Simulation summary

At the LAK on r2SCAN geometries level, an H atom (of a hydroxyl; nearest O at 0.986 and 1.70 Å; its O has Ga at 1.90 Å (which has 4 O), Ga at 2.15 Å (6 O), In at 2.59 Å (5 O)) at interstitial H (charge +1; as a hydroxyl; nearest metals Ga at 2.3 Å, Ga at 2.7 Å, In at 2.7 Å, Ga at 2.8 Å and Ga at 2.9 Å) in amorphous In-Ga oxide (In:Ga = 1:2) (remark: such values missed their lab check, which had only other elements; a learned potential made the glass; includes a lasting rearrangement of the glass) shows a quadrupole coupling C_Q of ²H of 0.225 MHz and a field-gradient asymmetry η of 0.10.
According to HSE06 on r2SCAN geometries, an H atom (neighbours Zn at 1.70 Å (which has 2 O), Zn at 2.04 Å (3 O), Zn at 2.05 Å (5 O); nearest O at 2.50 and 2.55 Å) at an O vacancy with one H 2.4 Å away (charge -1; as H on metal; the missing O was bonded to 4 Zn; the metals nearest to the vacant site are Zn at 1.6 Å, Zn at 1.6 Å, Zn at 1.8 Å, Zn at 2.3 Å and Zn at 3.2 Å) in amorphous gallium-zinc oxide (1:5 Ga:Zn) (remark: such values missed their lab check, which had only other elements; a learned potential made the glass; the structure isn't a minimum in HSE06; it may ionize in a larger cell; metals trap two of the electrons, and in HSE06 such forms are almost never as stable as charge +1) has a quadrupole coupling C_Q of ²H of 0.045 MHz and a field-gradient asymmetry η of 0.22.
According to LAK on r2SCAN geometries, an H atom (of a hydroxyl; nearest O at 0.983 and 1.95 Å; its O has In at 2.15 Å (which has 5 O), In at 2.23 Å (5 O), In at 2.44 Å (6 O)) at interstitial H (charge +1; as a hydroxyl; nearest metals In at 2.6 Å, In at 2.8 Å, In at 2.9 Å, In at 2.9 Å and In at 3.1 Å) in amorphous indium-zinc oxide (5:1 In:Zn) (remark: such values missed their lab check, which had only other elements; a learned potential made the glass) has a quadrupole coupling C_Q of ²H of 0.243 MHz and a field-gradient asymmetry η of 0.04.
According to DFT (r2SCAN), an H atom (of a hydroxyl; nearest O at 0.967 and 2.26 Å; its O has In at 2.28 Å (which has 7 O), In at 2.35 Å (6 O), In at 2.58 Å (4 O)) at interstitial H (charge -1; as a hydroxyl; nearest metals In at 2.6 Å, In at 2.7 Å, In at 2.7 Å, In at 2.9 Å and In at 2.9 Å) in amorphous In2O3 (remark: such values missed their lab check, which had only other elements; a learned potential made the glass; metals trap two of the electrons, and in HSE06 such forms are almost never as stable as charge +1; includes a lasting rearrangement of the glass) has a quadrupole coupling C_Q of ²H of 0.300 MHz and a field-gradient asymmetry η of 0.03.